DFT-r2SCAN gives L21 TmPd2In an average volume per atom of 19 Å³/atom.
RPA, on RPBE's structures gives the (001) surface plane of BaRu2Sb2 [I4/mmm] a H adsorption energy (RPA) of 0.14 eV.
phonons alone in r2SCAN, at 300 K predicts that YZr2N3 [P-3m1] has a mean free path of conduction electrons at 300 K with the r2SCAN meta-GGA of 6.5 nm.
DFT-r2SCAN predicts that the (11-1) surface of Ba2Rh2Sn [C2/c] has a workfunction of 2.4 eV.